First-principles data

A surface Si atom (bonded to 3 Si, and to O of the adsorbate; 0.3 Å below the adsorbate-free surface's top heavy atom) beside intact adsorbed Co(CO)3(NO) on Si(100)-p(2×2) (clean, buckled dimers) (adsorption density 0.85 nm⁻²) was studied in HSE06 ΔSCF on r2SCAN+rVV10 geometries (remark: its lab check passed, but had no case like this), where its Si 2p3/2 binding energy (referenced to the vacuum level of the adsorbate-free surface, calibrated to one measured line) equals 105.06 eV and its Si 2p3/2 chemical shift referenced to the substrate's own Si 2p3/2 line equals 0.77 eV.